First-principles data

| compound | symmetry | system | functional | result | expt. |
|---|---|---|---|---|---|
| Ni2MnTe3 | No. 11 | - | DFT (r2SCAN) | density 6.58 g/cm³; energy above competing phases 47 meV/atom; cohesive energy 3.51 eV/atom; states at Fermi level 0.64 per eV per atom | - |
| NbV3O8 | No. 65 | - | r2SCAN+U | density 4.96 g/cm³; energy above competing phases 15 meV/atom | - |
| CuAs | No. 194 | - | DFT (r2SCAN) | density 7.28 g/cm³; energy above competing phases 62 meV/atom; cohesive energy 3.33 eV/atom; states at Fermi level 0.42 per eV per atom | - |
| CaRh2B2 | No. 139 | - | DFT (r2SCAN) | density 6.07 g/cm³; cohesive energy 5.70 eV/atom; states at Fermi level 0.087 per eV per atom | - |
| chalcopyrite silver gallium selenide | - | - | r2SCAN+rVV10 | density 5.69 g/cm³; energy above competing phases -28 meV/atom; cohesive energy 3.42 eV/atom | density 5.84 g/cm³ (chalcopyrite, X-ray), cohesive energy 3.651 eV per atom (mass spectrometry) |
| NaSrBi2 | No. 123 | - | r2SCAN+rVV10 | density 7.11 g/cm³; energy above competing phases 23 meV/atom; cohesive energy 2.74 eV/atom | - |
| Li2Ni3AlO6 | No. 5 | - | r2SCAN+U | density 5.06 g/cm³; energy above competing phases 10 meV/atom | - |
| Hf3TaAl2C2 | No. 156 | - | DFT (r2SCAN) | density 10.39 g/cm³; energy above competing phases 38 meV/atom; cohesive energy 6.91 eV/atom; states at Fermi level 0.31 per eV per atom | - |
| zabuyelite (lithium carbonate) | No. 15 | - | DFT (r2SCAN) | density 2.11 g/cm³; energy above competing phases -231 meV/atom; cohesive energy 5.22 eV/atom | density 2.11 g/cm³ (monoclinic) |
| Ni2NbSn | No. 225 | - | DFT-LDA | density 9.80 g/cm³; energy above competing phases 79 meV/atom; states at Fermi level 0.57 per eV per atom | density 9.34 g/cm³ (AlCu2Mn type, powder, X-ray density) |
| Zn36C | No. 164 | spin-unpolarized | DFT (r2SCAN) | density 7.37 g/cm³; cohesive energy 1.55 eV/atom; states at Fermi level 0.251 per eV per atom | - |
| ScPdSn | No. 190 | - | DFT (r2SCAN) | density 7.70 g/cm³; energy above competing phases -37 meV/atom; cohesive energy 4.68 eV/atom; states at Fermi level 0.33 per eV per atom | - |
| ordered Mg0.2Zn0.8Se | No. 82 | - | r2SCAN+rVV10 | density 4.88 g/cm³; energy above competing phases 12 meV/atom; cohesive energy 3.14 eV/atom | - |
| BaNi2Cd | No. 51 | - | DFT (r2SCAN) | density 7.02 g/cm³; energy above competing phases 106 meV/atom; cohesive energy 3.17 eV/atom; states at Fermi level 0.65 per eV per atom | - |
| ε-iron monosilicide | No. 198 | - | DFT (r2SCAN) | density 6.36 g/cm³; energy above competing phases -18 meV/atom; cohesive energy 4.94 eV/atom; states at Fermi level 0.33 per eV per atom | density 6.1 g/cm³ (cubic, 298 K) |
| Cu16In8Al7AsSe16S16 | P1 | - | r2SCANh | density 4.80 g/cm³; energy above competing phases 54 meV/atom | - |